Task: estimate the SCAN result for N_O (next to 1 Ge and 2 Hf) in HfGeO4 (space group Cmmm, No. 65) (doped with 12.5% nitrogen).
Answer: total magnetic moment per cell 1 μ_B and highest spin magnetic moment among all atomic sites 0.303 μ_B

Task: estimate the AM05 result for In_Hf (site 1 of 2) in Hf2GeSiO8 (space group I-4, No. 82) (1-in-4 replacement).
Answer: total magnetic moment per cell 1 μ_B and highest spin magnetic moment among all atomic sites 0.084 μ_B

Q: What does r2SCAN meta-GGA give for In substituting for Ti (site 1 of 2) in HfZrTi2O8 (space group Pmm2) (1 in 4)?
A: The total magnetic moment per cell is 0.999 μ_B and the highest spin magnetic moment among all atomic sites is 0.618 μ_B.

Task: estimate the DFT (PBEsol) result for a neutral Na interstitial in CsNaH2O2 (space group Pm) (48-atom cell) (remark: doubtful).
Answer: total magnetic moment per cell 0.213 μ_B and highest spin magnetic moment among all atomic sites 0.007 μ_B

Task: estimate the DFT (PBE) result for I substituting for Se (site 1 of 3) in W2Se3Te (space group P-3m1) (1 in 18) (remark: doubtful: the moment doesn't fit the electron count, so bands are partly filled on this k-mesh).
Answer: total magnetic moment per cell 0.557 μ_B and highest spin magnetic moment among all atomic sites 0.086 μ_B

Task: estimate the DFT (PBEsol) result for Ga substituting for Hf in Mg2HfSiO6 (space group R3) (1 in 4).
Answer: total magnetic moment per cell 1 μ_B and highest spin magnetic moment among all atomic sites 0.087 μ_B

Q: What does PBE+D3(BJ) give for P_Se (site 2 of 3) in GaIn3Se3S (space group P3m1, No. 156) ((0001) biaxial strain ε∥ = -1.5% (ordered-cell indexing), 1 of 12 sublattice sites) (remark: doubtful: the moment doesn't fit the electron count, so bands are partly filled on this k-mesh)?
A: The total magnetic moment per cell is 0.557 μ_B and the highest spin magnetic moment among all atomic sites is 0.061 μ_B.

Task: estimate the LDA+U result for Ga_Cr (q = 0) in GaCrO3 (space group R3c, No. 161) (40-atom supercell).
Answer: total magnetic moment per cell 21 μ_B and highest spin magnetic moment among all atomic sites 2.850 μ_B

Q: What does WC give for v_Al (q = 0) in ordered In0.5Al0.5N (space group P3m1, No. 156) (36-atom supercell) (remark: doubtful: the moment doesn't fit the electron count, so bands are partly filled on this k-mesh)?
A: The total magnetic moment per cell is 2.845 μ_B and the highest spin magnetic moment among all atomic sites is 0.232 μ_B.

Q: What does DFT (PBEsol) give for v_Al (q = 0) in AlInPSb (space group P3m1, No. 156) (36-atom supercell) (remark: doubtful)?
A: The total magnetic moment per cell is 0.373 μ_B and the highest spin magnetic moment among all atomic sites is 0.036 μ_B.

Q: What does DFT (PBEsol) give for v_Al (q = 0) (site 2 of 2) in Al2GaScO6 (space group Cm, No. 8) (30-atom supercell) (remark: doubtful: the moment doesn't fit the electron count, so bands are partly filled on this k-mesh)?
A: The total magnetic moment per cell is 1.432 μ_B and the highest spin magnetic moment among all atomic sites is 0.597 μ_B.

Task: estimate the r2SCAN+D3(BJ) result for Mg_In (next to 3 P and 1 Sb) in In4P2AsSb (space group R3m, No. 160) (1-in-16 replacement) (remark: doubtful: the moment doesn't fit the electron count, so bands are partly filled on this k-mesh).
Answer: total magnetic moment per cell 0.556 μ_B and highest spin magnetic moment among all atomic sites 0.059 μ_B

Task: estimate the DFT (PBEsol) result for v_Al (q = 0) in NbAlMg2O6 (space group R3, No. 146) (40-atom supercell).
Answer: total magnetic moment per cell 3 μ_B and highest spin magnetic moment among all atomic sites 0.443 μ_B

Task: estimate the DFT (PBEsol) result for v_Na (q = 0) (site 2 of 2) in Al4LiNa3O8 (space group C2, No. 5) (32-atom supercell).
Answer: total magnetic moment per cell 1 μ_B and highest spin magnetic moment among all atomic sites 0.113 μ_B

Task: estimate the TPSS result for v_C (q = 0) (next to 3 C and 1 Si) in SiC3 (space group R3m, No. 160) (-0.75% biaxial strain in the (0001) plane (cubic {111}), 28-atom supercell) (remark: doubtful: the moment doesn't fit the electron count, so bands are partly filled on this k-mesh).
Answer: total magnetic moment per cell 1.488 μ_B and highest spin magnetic moment among all atomic sites 0.163 μ_B

Task: estimate the r2SCAN meta-GGA result for v_Ba (q = 0) (site 1 of 2) in Ti3SrBa2O9 (space group Pm, No. 6) (30-atom supercell).
Answer: total magnetic moment per cell 2 μ_B and highest spin magnetic moment among all atomic sites 0.235 μ_B

Q: What does DFT-LDA give for v_In (q = 0) in AlGaIn2O6 (space group P-6m2, No. 187) (30-atom supercell)?
A: The total magnetic moment per cell is 3 μ_B and the highest spin magnetic moment among all atomic sites is 0.214 μ_B.

Task: estimate the PBE+D3(BJ) result for P_S (site 1 of 3) in ordered MoS1.5Se0.5 (space group P3m1, No. 156) (doped with 16.7% phosphorus) (remark: doubtful).
Answer: total magnetic moment per cell 0.160 μ_B and highest spin magnetic moment among all atomic sites 0.101 μ_B

Task: estimate the LAK result for v_Li (q = 0) in Li2SiO3 (space group Cmc21, No. 36) (48-atom supercell).
Answer: total magnetic moment per cell 1 μ_B and highest spin magnetic moment among all atomic sites 0.206 μ_B

Q: What does r2SCAN meta-GGA give for Hf_Ta in TaK3O8 (space group I-42m, No. 121) (1-in-4 replacement)?
A: The total magnetic moment per cell is 1 μ_B and the highest spin magnetic moment among all atomic sites is 0.097 μ_B.

Task: estimate the DFT (PBEsol) result for As_S in CaS (space group R-3m, No. 166) (+1.2% biaxial strain in the (111) plane, 1/16 doping).
Answer: total magnetic moment per cell 1 μ_B and highest spin magnetic moment among all atomic sites 0.526 μ_B

Q: What does r2SCAN meta-GGA give for a neutral As vacancy (site 1 of 2) in Ga5P2As3 (space group Cm) (30-atom cell) (remark: doubtful: the moment doesn't fit the electron count, so bands are partly filled on this k-mesh)?
A: The total magnetic moment per cell is 0.885 μ_B and the highest spin magnetic moment among all atomic sites is 0.177 μ_B.

Task: estimate the DFT (PBE) result for B_C in a sheet of C (1-in-32 replacement) (remark: doubtful: the moment doesn't fit the electron count, so bands are partly filled on this k-mesh).
Answer: total magnetic moment per cell 0.556 μ_B and highest spin magnetic moment among all atomic sites 0.039 μ_B

Q: What does r2SCAN meta-GGA give for Na_Mg in ilmenite SnMgO3 (1-in-8 replacement)?
A: The total magnetic moment per cell is 1 μ_B and the highest spin magnetic moment among all atomic sites is 0.094 μ_B.

Q: What does DFT (PBEsol) give for v_O (q = 0) (site 3 of 3) in TiSr2O4 (space group Immm, No. 71) (biaxial ε∥ = -0.75% on (100), 35 atoms/cell) (remark: doubtful: the moment doesn't fit the electron count, so bands are partly filled on this k-mesh)?
A: The total magnetic moment per cell is 1.111 μ_B and the highest spin magnetic moment among all atomic sites is 0.087 μ_B.

Task: estimate the HSEsol result for Li_Zn in ordered Mg0.75Zn0.25S (space group P-6m2, No. 187) (1-in-4 replacement) (remark: doubtful).
Answer: total magnetic moment per cell 0.500 μ_B and highest spin magnetic moment among all atomic sites 0.035 μ_B

Task: estimate the HSE06 hybrid DFT result for P_Si (site 2 of 3) in 6H-SiC (1-in-24 replacement) (remark: doubtful).
Answer: total magnetic moment per cell 0.500 μ_B and highest spin magnetic moment among all atomic sites 0.010 μ_B

Q: What does RPBE+D3 give for a neutral Sb vacancy (site 3 of 3) in Al2AsSb (space group P1) (24-atom cell) (remark: doubtful)?
A: The total magnetic moment per cell is 0.352 μ_B and the highest spin magnetic moment among all atomic sites is 0.037 μ_B.

Task: estimate the DFT (PBE) result for Cl_S in ordered MgSe0.75S0.25 (space group Pm-3m, No. 221) (1-in-4 replacement) (remark: doubtful).
Answer: total magnetic moment per cell 0.130 μ_B and highest spin magnetic moment among all atomic sites 0.005 μ_B

Q: What does r2SCAN meta-GGA give for a neutral C interstitial in Si5C3 (space group P-43m) (32-atom cell)?
A: The total magnetic moment per cell is 2 μ_B and the highest spin magnetic moment among all atomic sites is 0.376 μ_B.

Task: estimate the r2SCAN meta-GGA result for a neutral Bi vacancy in LiBiO3 (space group R-3) (40-atom cell).
Answer: total magnetic moment per cell 5 μ_B and highest spin magnetic moment among all atomic sites 0.748 μ_B

Task: estimate the revPBE+D3(BJ) result for Ga_As (q = 0) (site 1 of 5) in ordered Ga0.6Al0.4As (space group R3m, No. 160) (40-atom supercell).
Answer: total magnetic moment per cell 0.092 μ_B and highest spin magnetic moment among all atomic sites 0.010 μ_B